First-principles data

Q: What does PBEsol with spin-orbit coupling give for 1L CuInP2Se6 (CuInP2S6 prototype) (at -4% biaxial strain, relaxed from a polar start, dipole pointing down) (remark: not checked against measurements; it has no polar well)?
A: The valence band maximum relative to the vacuum above (at Γ) is -4.708 eV and the conduction band minimum relative to the vacuum above (at Γ) is -4.010 eV.

Task: estimate the PBEsol ΔSCF on r²SCAN+rVV10 geometries result for a Cl atom (in Cl2HSi; bonded to Si) of reacted SiHCl3 (split into Cl2HSi (on Cu) and Cl (on Cu)) on adsorbate-free Cu (100) facet (adsorbed at an areal density of 0.99/nm²) (remark: not checked against measurements; other products may be lower).
Answer: core-level Cl 2p3/2 binding-energy shift (relative to Cl bonded to Si in gaseous SiHCl3, after adding the adsorbate-free surface's work function) -2.93 eV

Task: estimate the r²SCAN result for InSb (F-43m) with P on 3.12% of the Sb sites (4.5×10²⁰ cm⁻³) (periodic array of neutral dopants, at the undoped r2SCAN+rVV10 lattice, no spin-orbit coupling) (remark: the same calculation in HSE06 missed its lab check).
Answer: calculated change in the band gap on doping (between the host-like band edges) -0.068 eV

Task: estimate the harmonic transition-state theory on r²SCAN+rVV10//rev-vdW-DF2 result for the reaction Mo(PF3)6* → Mo(PF3)5* + PF3* on Mo(110) precovered with 6.8 NH per nm² (1.75 nm² cell) (remark: the same calculation in rev-vdW-DF2 missed its lab check on clean surfaces' barriers; only an estimate, as no saddle converged; may be too fast, as any rise to the separated fragments isn't counted).
Answer: log10 of the forward rate constant in s⁻¹ (200 °C) 1.2, log10 of the forward rate constant in s⁻¹ (300 °C) 3.2, log10 of the forward rate constant in s⁻¹ (400 °C) 4.7 and log10 of the reaction probability per collision from the gas (300 °C, if the layer doesn't block it) -8.7

Q: What does LDA give for a parallel-oriented AlSe-on-PtSe2 heterobilayer (GaSe-type AlSe), AbC-BccB (stacking sequence read from the bottom up, capital letters denote anions, lattice-matched by strain) (remark: not checked against measurements)?
A: The valence band maximum relative to the vacuum above is -5.485 eV and the conduction band minimum relative to the vacuum above is -4.312 eV.

Q: What does PBEsol give for a single Cu adatom on Pt(100) (remark: the same calculation in r2SCAN+rVV10 missed its lab check on metal adatoms)?
A: The adsorption energy from the free atom (negative if bound) is -4.302 eV.

Task: estimate the rev-vdW-DF2 result for solid Cd(tmeda)(C8H4F3O2S)2 (C8H4F3O2S has SMILES O=C(C=C([O-])C(F)(F)F)c1cccs1) (crystal of discrete molecules packed in P21/c, 4 f.u. in the primitive cell) (remark: this method missed its lab check on differences between like compounds; this functional's sublimation energies depend on the pseudopotentials).
Answer: static sublimation energy (no vibrations) 188.3 kJ/mol, sublimation enthalpy at 298 K (estimated as the static energy minus 2RT) 183.3 kJ/mol, energy to separate the crystal into unrelaxed molecules 203.0 kJ/mol and energy change of a free molecule on relaxing from its shape in the crystal -14.7 kJ/mol

Task: estimate the ωB97X-D3(BJ) result for the gas-phase proton-transfer reaction AlCl3 + CH3SH → Al(CH3S)Cl2 + HCl.
Answer: Al-S distance (new bond in the first product) 2.14 Å, Al-S Mayer bond order (new bond in the first product) 1.31, Hirshfeld charge on the Al in the first product 0.49 e, H-Cl distance (new bond in the second product) 1.28 Å and H-Cl Mayer bond order (new bond in the second product) 0.99